According to Boltzmann equation in PET-OMat, on a structure that the potential relaxed and DFT didn't, RbGd2CuS4 (Cmcm) (temperature: 300) has a MLIP-BTE average phonon linewidth normalized by frequency at 300 K of 2.28 %, a relative coherence contribution to the lattice thermal conductivity at 300 K (BTE, machine-learned potential) of 6.41 %, a relative contribution of four-phonon processes to the scattering of heat-carrying modes at 300 K, from the Boltzmann transport equation with a machine-learned potential of 13.9 % and a thermal-conductivity-weighted median phonon mean free path at 300 K from the BTE with a machine-learning interatomic potential of 31.8 nm.
According to Boltzmann equation in PET-OMat, on a structure that the potential relaxed and DFT didn't, alpha-manganese molybdate (C2/m) (temperature: 300) has a MLIP-BTE average phonon linewidth normalized by frequency at 300 K of 8.18 %.